[r2SCAN] SnLaSbO₆ (No. 149): ΔE_f = -2.4 eV per atom
[PBEsol] Al₅InSb₆ (No. 156): ΔE_f = -0.1 eV per atom
[HSE06] VAu (Pmma), on the lattice of VPt: theoretical E_g = 0.0 eV
[SevenNet-l3i5 (machine-learned potential)] CaBa₂Te₃ (No. 164): ΔE_f = -1.8 eV per atom